Simulation summary

With DFT (r2SCAN), we obtain for an In atom (bonded to 5 O; 3.87 Å from the defect) at an O vacancy (charge +2; the missing O was bonded to 4 In; nearest metals In at 2.1 Å, In at 2.3 Å, In at 2.5 Å, In at 2.6 Å and In at 3.3 Å) in amorphous ternary oxide containing indium and zinc in a mole ratio of 2 to 1 (remark: not checked against measurements; a learned potential made the glass; without the cell's charged background, about 0.2 eV higher per unit of positive charge; with the core hole its sign may differ) an initial-state In 1s binding-energy shift (relative to its element's mean in the defect-free film) of -0.04 eV and an initial-state In 1s binding-energy shift (relative to the same atom without the defect) of 0.12 eV. With DFT (r2SCAN), we obtain for an In atom (bonded to 5 O; to 6 O without the defect; 2.15 Å from the defect) at an O vacancy (charge +2; the missing O was bonded to 4 In; nearest metals In at 2.2 Å, In at 2.4 Å, In at 2.6 Å, Ga at 2.7 Å and In at 2.8 Å) in amorphous oxide with a metal composition of In:Ga:Zn = 2:3:1 (remark: not checked against measurements; a learned potential made the glass; without the cell's charged background, about 0.2 eV higher per unit of positive charge; with the core hole its sign may differ) an initial-state In 1s binding-energy shift (relative to its element's mean in the defect-free film) of 0.32 eV and an initial-state In 1s binding-energy shift (relative to the same atom without the defect) of 0.32 eV. With DFT (r2SCAN), we obtain for an In atom (bonded to 4 O; 3.89 Å from the defect) at interstitial H (charge -1; as a hydroxyl; nearest metals Zn at 2.4 Å, In at 2.6 Å, Ga at 2.6 Å, In at 2.7 Å and In at 2.9 Å) in amorphous oxide with a metal composition of In:Ga:Zn = 3:1:1 (remark: not checked against measurements; a learned potential made the glass; metals trap two of the electrons, and in HSE06 such forms are almost never as stable as charge +1; includes a lasting rearrangement of the glass; without the cell's charged background, about 0.2 eV higher per unit of positive charge; with the core hole its sign may differ) an initial-state In 1s binding-energy shift (relative to its element's mean in the defect-free film) of 0.10 eV and an initial-state In 1s binding-energy shift (relative to the same atom without the defect) of -0.11 eV. Calculations on an In atom (bonded to 6 O; 3.46 Å from the defect) at an O vacancy with one H 2.3 Å away (charge -1; as H on metal; the missing O was bonded to 1 In and 2 Zn; the metals nearest to the vacant site are Zn at 1.5 Å, Zn at 1.6 Å, In at 1.8 Å, In at 3.0 Å and In at 3.7 Å) in amorphous ternary oxide containing indium and zinc in a mole ratio of 5 to 1 with DFT (r2SCAN) (remark: not checked against measurements; a learned potential made the glass; it may ionize in a larger cell; metals trap two of the electrons, and in HSE06 such forms are almost never as stable as charge +1; without the cell's charged background, about 0.2 eV higher per unit of positive charge; with the core hole its sign may differ) yield an initial-state In 1s binding-energy shift (relative to its element's mean in the defect-free film) of -0.26 eV and an initial-state In 1s binding-energy shift (relative to the same atom without the defect) of -0.06 eV. With DFT (r2SCAN), we obtain for an In atom (with a share of the trapped electrons; neighbours O at 2.09, 2.22, 2.27 and 2.29 Å; nearest metal In at 2.86 Å; 2.52 Å from the defect) at interstitial H (charge -1; as a hydroxyl; nearest metals In at 2.5 Å, In at 2.6 Å, In at 2.8 Å, In at 3.0 Å and In at 3.3 Å) in amorphous ternary oxide containing indium and gallium in a mole ratio of 3 to 1 (remark: not checked against measurements; a learned potential made the glass; it may ionize in a larger cell; metals trap two of the electrons, and in HSE06 such forms are almost never as stable as charge +1; without the cell's charged background, about 0.2 eV higher per unit of positive charge; with the core hole its sign may differ) an initial-state In 1s binding-energy shift (relative to its element's mean in the defect-free film) of 0.35 eV and an initial-state In 1s binding-energy shift (relative to the same atom without the defect) of 0.11 eV. Calculations on an In atom (bonded to 5 O; 3.55 Å from the defect) at interstitial H (charge -1; as H on metal; nearest metals In at 1.8 Å, In at 1.9 Å, In at 2.8 Å, Ga at 3.1 Å and In at 3.5 Å) in amorphous oxide with a metal composition of In:Ga:Zn = 5:1:6 with DFT (r2SCAN) (remark: not checked against measurements; a learned potential made the glass; usually not the lowest form at this charge; includes a lasting rearrangement of the glass; without the cell's charged background, about 0.2 eV higher per unit of positive charge; with the core hole its sign may differ) yield an initial-state In 1s binding-energy shift (relative to its element's mean in the defect-free film) of -0.59 eV and an initial-state In 1s binding-energy shift (relative to the same atom without the defect) of -0.48 eV. With DFT (r2SCAN), we obtain for an In atom (bonded to 6 O; to 5 O without the defect; 2.55 Å from the defect) at interstitial H (charge +1; as a hydroxyl; nearest metals Ga at 2.3 Å, In at 2.6 Å, In at 2.6 Å, Ga at 2.7 Å and Ga at 2.7 Å) in amorphous ternary oxide containing indium and gallium in a mole ratio of 1 to 2 (remark: not checked against measurements; a learned potential made the glass; without the cell's charged background, about 0.2 eV higher per unit of positive charge; with the core hole its sign may differ) an initial-state In 1s binding-energy shift (relative to its element's mean in the defect-free film) of 0.09 eV and an initial-state In 1s binding-energy shift (relative to the same atom without the defect) of 0.22 eV. Calculations on an In atom (bonded to 5 O; 2.88 Å from the defect) at an O vacancy (charge +2; the missing O was bonded to 2 In and 1 Zn; nearest metals Zn at 2.2 Å, In at 2.3 Å, In at 2.9 Å, Ga at 3.0 Å and In at 3.6 Å) in amorphous oxide with a metal composition of In:Ga:Zn = 10:1:1 with DFT (r2SCAN) (remark: not checked against measurements; a learned potential made the glass; without the cell's charged background, about 0.2 eV higher per unit of positive charge; with the core hole its sign may differ) yield an initial-state In 1s binding-energy shift (relative to its element's mean in the defect-free film) of 0.73 eV and an initial-state In 1s binding-energy shift (relative to the same atom without the defect) of 0.35 eV. With DFT (r2SCAN), we obtain for an In atom (bonded to 6 O; 3.58 Å from the defect) at interstitial H (charge -1; as H on metal; nearest metals In at 1.8 Å, In at 2.0 Å, In at 2.1 Å, Ga at 3.2 Å and In at 3.5 Å) in amorphous ternary oxide containing indium and gallium in a mole ratio of 2 to 1 (remark: not checked against measurements; a learned potential made the glass; usually not the lowest form at this charge; without the cell's charged background, about 0.2 eV higher per unit of positive charge; with the core hole its sign may differ) an initial-state In 1s binding-energy shift (relative to its element's mean in the defect-free film) of 0.00 eV and an initial-state In 1s binding-energy shift (relative to the same atom without the defect) of 0.01 eV. With DFT (r2SCAN), we obtain for an In atom (bonded to 6 O; to 5 O without the defect; 2.57 Å from the defect) at an O vacancy holding two H (charge +2; as one H on metal and a hydroxyl; the missing O was bonded to 1 In, 1 Ga and 1 Zn; nearest metals Ga at 1.7 Å, In at 2.3 Å, Zn at 2.4 Å, In at 3.3 Å and Zn at 3.4 Å) in amorphous oxide with a metal composition of In:Ga:Zn = 2:1:2 (remark: not checked against measurements; a learned potential made the glass; without the cell's charged background, about 0.2 eV higher per unit of positive charge; with the core hole its sign may differ) an initial-state In 1s binding-energy shift (relative to its element's mean in the defect-free film) of -0.28 eV and an initial-state In 1s binding-energy shift (relative to the same atom without the defect) of 0.13 eV. Calculations on an In atom (bonded to 4 O; to 5 O without the defect; 2.75 Å from the defect) at an O vacancy (charge +2; the missing O was bonded to 1 In, 1 Ga and 1 Zn; nearest metals Zn at 2.5 Å, In at 2.8 Å, Ga at 2.9 Å, Ga at 3.2 Å and Zn at 3.3 Å) in amorphous oxide with a metal composition of In:Ga:Zn = 1:2:1 with DFT (r2SCAN) (remark: not checked against measurements; a learned potential made the glass; without the cell's charged background, about 0.2 eV higher per unit of positive charge; with the core hole its sign may differ) yield an initial-state In 1s binding-energy shift (relative to its element's mean in the defect-free film) of 0.72 eV and an initial-state In 1s binding-energy shift (relative to the same atom without the defect) of 0.51 eV. With DFT (r2SCAN), we obtain for an In atom (with a share of the trapped electrons; neighbours O at 2.13, 2.14, 2.24 and 2.35 Å; nearest metal In at 2.79 Å; 2.84 Å from the defect) at interstitial H (charge -1; as a hydroxyl; nearest metals Ga at 2.6 Å, In at 2.7 Å, In at 2.9 Å, In at 2.9 Å and Ga at 2.9 Å) in amorphous ternary oxide containing indium and gallium in a mole ratio of 1 to 1 (remark: not checked against measurements; a learned potential made the glass; metals trap two of the electrons, and in HSE06 such forms are almost never as stable as charge +1; without the cell's charged background, about 0.2 eV higher per unit of positive charge; with the core hole its sign may differ) an initial-state In 1s binding-energy shift (relative to its element's mean in the defect-free film) of 0.28 eV and an initial-state In 1s binding-energy shift (relative to the same atom without the defect) of 0.19 eV. With DFT (r2SCAN), we obtain for an In atom (bonded to 5 O; to 4 O without the defect; 2.72 Å from the defect) at interstitial H (charge -1; as a hydroxyl; nearest metals In at 2.6 Å, In at 2.7 Å, In at 2.7 Å, In at 2.7 Å and In at 2.7 Å) in amorphous oxide with a metal composition of In:Ga:Zn = 4:1:1 (remark: not checked against measurements; a learned potential made the glass; the structure isn't a minimum in HSE06; it may ionize in a larger cell; metals trap two of the electrons, and in HSE06 such forms are almost never as stable as charge +1; without the cell's charged background, about 0.2 eV higher per unit of positive charge; with the core hole its sign may differ) an initial-state In 1s binding-energy shift (relative to its element's mean in the defect-free film) of 0.14 eV and an initial-state In 1s binding-energy shift (relative to the same atom without the defect) of -0.06 eV. Calculations on an In atom (bonded to 5 O; 3.29 Å from the defect) at interstitial H (charge -1; as H on metal; nearest metals Ga at 1.7 Å, Ga at 1.8 Å, Ga at 2.7 Å, Ga at 3.2 Å and Ga at 3.2 Å) in amorphous ternary oxide containing indium and gallium in a mole ratio of 1 to 5 with DFT (r2SCAN) (remark: not checked against measurements; a learned potential made the glass; usually not the lowest form at this charge; without the cell's charged background, about 0.2 eV higher per unit of positive charge; with the core hole its sign may differ) yield an initial-state In 1s binding-energy shift (relative to its element's mean in the defect-free film) of 0.54 eV and an initial-state In 1s binding-energy shift (relative to the same atom without the defect) of -0.13 eV. With DFT (r2SCAN), we obtain for an In atom (bonded to 6 O; 2.49 Å from the defect) at interstitial H (charge -1; as a hydroxyl; nearest metals In at 2.5 Å, In at 2.5 Å, Zn at 2.5 Å, In at 2.6 Å and In at 2.7 Å) in amorphous oxide with a metal composition of In:Ga:Zn = 5:1:3 (remark: not checked against measurements; a learned potential made the glass; it may ionize in a larger cell; metals trap two of the electrons, and in HSE06 such forms are almost never as stable as charge +1; includes a lasting rearrangement of the glass; without the cell's charged background, about 0.2 eV higher per unit of positive charge; with the core hole its sign may differ) an initial-state In 1s binding-energy shift (relative to its element's mean in the defect-free film) of 0.22 eV and an initial-state In 1s binding-energy shift (relative to the same atom without the defect) of -0.13 eV. Calculations on an In atom (bonded to 6 O; to 5 O without the defect; 3.45 Å from the defect) at an O vacancy with one H 3.8 Å away (charge -1; as H on metal; the missing O was bonded to 3 In; the metals nearest to the vacant site are In at 1.8 Å, In at 1.9 Å, In at 2.2 Å, In at 3.5 Å and In at 3.5 Å) in glassy In2O3 with DFT (r2SCAN) (remark: not checked against measurements; a learned potential made the glass; it may ionize in a larger cell; metals trap two of the electrons, and in HSE06 such forms are almost never as stable as charge +1; without the cell's charged background, about 0.2 eV higher per unit of positive charge; with the core hole its sign may differ) yield an initial-state In 1s binding-energy shift (relative to its element's mean in the defect-free film) of -0.10 eV and an initial-state In 1s binding-energy shift (relative to the same atom without the defect) of -0.11 eV.